Simulation summary

Formula	Symmetry	System	Method	Remark	Equilibrium E$_a$ for Al-vacancy-assisted diffusion from the ground-state site, Sc-rich [eV]	Equilibrium activation energy for diffusion by the Al vacancy mechanism, relative to its most stable site (Al-rich limit) [eV]
ScAl	Pm-3m	tantalum impurity atoms dissolved, chemical potentials bounded by the elemental phases or spontaneous vacancy formation, competing compounds not considered	r2SCAN meta-GGA	this method missed its lab check; this route is in doubt	3.50	4.66